Simulation summary

hydroxylated (-111) surface of monoclinic HfO<sub>2</sub> with 2.3 terminal and 2.3 bridging OH groups per nm², surface Hf atom (bonded to 6 O, and to N of the adsorbate; 1.8 Å below the adsorbate-free surface's top heavy atom; one of 2 alike) beside the adsorbed product of the step O-Hf(C5H5)(NMe2)2* + O3 → O-Hf(C5H5)(NMe2)(NMeCH2-OOOH)* (earlier: HfCp(NMe2)3 binds at O-H and loses NMe2 as HNMe2), areal coverage of 0.76 per square nanometer by r2SCAN ΔSCF on r2SCAN+rVV10 geometries (remark: its lab check passed, but had no case like this; the product may have lower forms; less sure for a transition metal in a compound) → core-level Hf 4f7/2 binding-energy shift (relative to the substrate's own line) 0.02 eV, initial-state part of the Hf 4f7/2 shift (relative to the substrate's own line) 0.05 eV, final-state (screening) part of the Hf 4f7/2 shift (relative to the substrate's own line) -0.03 eV